Task: estimate the MACE-MPA-0 (machine-learned potential) result for Pd2NiSb6 in P-31m, #162.
Answer: volume 24.0 Å³ per atom

Q: What does optB86b-vdW give for the (11-20) surface of HfTi3C2N2 in R3m (7.7 Å film) (remark: doubtful: it includes the strain energy of another functional's geometry)?
A: The surface energy is 3.44 J/m².

Task: estimate the SG4 result for AuAg2SiSe4 in I-42m, #121.
Answer: density of states within about 0.4 eV of the Fermi level 0.473 states/eV per atom

Task: estimate the GGA-PBEsol result for a (100) slab of Ag8Cu (about 9 Å thick ({731} on the underlying cubic axes), with Au for the outermost Ag) (remark: doubtful).
Answer: density of states within about 0.2 eV of the Fermi level 0.271 states/eV per atom

Q: What does LDA give for the CaBi2O4 (010) surface in Fdd2, #43 (8.9 Å film)?
A: The surface energy is 0.64 J/m².

Task: estimate the rSCAN result for CaAg2Ge2 in I4/mmm, #139.
Answer: density of states within about 0.4 eV of the Fermi level 0.305 states/eV per atom

Q: What does HISS give for the Ta2WSi2 (100) surface in P4/mbm, #127 (13.1 Å film)?
A: The density of states within about 0.2 eV of the Fermi level is 0.279 states/eV per atom.

Q: What does GGA-PBEsol give for Fe substituting for Pd (site 1 of 3) in Pd3Ni in C2/m (1 in 24)?
A: The substitution energy is -0.56 eV.

Q: What does r²SCAN give for a (11-20) slab of NiAuSnSb (about 10 Å thick (on the ordered crystal's own axes))?
A: The work function is 4.63 eV.

Task: estimate the r2SCAN+SOC result for W_{Ru}^0 (site 2 of 8) in ordered W0.75Mo0.25Ru3 in Pmm2, #25 (32-atom cell).
Answer: density of states within about 0.4 eV of the Fermi level 0.907 states/eV per atom

Task: estimate the SOGGA result for a two-dimensional structure of TaSn2PtSe8 in Pm, #6 (2 layers).
Answer: work function 5.19 eV

Q: What does r²SCAN give for the (100) surface of Ga2AsSb in Pmn21 (10.4 Å film)?
A: The ionization potential is 4.94 eV.

Task: estimate the r2SCAN+D3(BJ) result for Hg_{Cd} (next to 3 S and 1 Se) in Cd6S4SeTe in R3, #146 (1 in 12).
Answer: substitution energy 1.15 eV

Q: What does GGA-PBEsol give for Fr2ScInCl6 in Fm-3m, #225 (remark: doubtful)?
A: The mean electron effective mass is 1.52 electron masses.

Q: What does HSE give for the TaNbSn (100) surface in I4mm, #107 (7.0 Å film)?
A: The calculated band gap is 0.00 eV.

Task: estimate the r²SCAN result for V_{Hf}^0 (13-fold site) in Hf6RuAl2 in P-62m, #189 (27-atom cell).
Answer: density of states within about 0.4 eV of the Fermi level 0.895 states/eV per atom

Q: What does rMS-RPBEl give for the NiTi (001) surface in P2_1/m, #11 (4.6 Å film) (remark: doubtful: it includes the strain energy of another functional's geometry)?
A: The surface energy is 1.83 J/m².

Q: What does PET-MAD-S 1.6 (machine-learned potential) give for BaAg2Zn2 in I4/mmm, #139?
A: The formation energy is -0.22 eV per atom.

Q: What does HSE12 give for Cs2CaCd2S4 in C2/m, #12?
A: The calculated smallest direct gap is 3.322 eV.

Task: estimate the HSE result for Mn_{Rh}^0 in Ca2MnRh3 in R-3m, #166 (36-atom cell).
Answer: density of states within about 0.4 eV of the Fermi level 0.353 states/eV per atom, spin polarisation near the Fermi level -0.03 %, net spin moment of the cell 4.403 μB and largest spin moment on one atom 4.181 μB

Task: estimate the GGA-PBEsol result for MnFe4Pt4Ni in P4mm, #99 (remark: not the ground state).
Answer: elastic constant C13 167.6 GPa, elastic constant C33 318.4 GPa, elastic constant C44 124.6 GPa, largest spin moment on one atom 3.414 μB and Poisson's ratio (Hill average) 0.296

Task: estimate the HSE06+D3 result for Sr2CaI6 in C2/m, #12.
Answer: volume 45.9 Å³ per atom

Task: estimate the OFR2 result for V_{Hg}^0 (site 1 of 3) in CdHgSTe in P3m1, #156 (36-atom cell, from the pure elements) (remark: doubtful: it includes the strain energy of another functional's geometry).
Answer: formation energy 1.68 eV

Task: estimate the HSE result for Nb substituting for V in VMo in Pm-3m (1 in 16).
Answer: density of states within about 0.4 eV of the Fermi level 0.642 states/eV per atom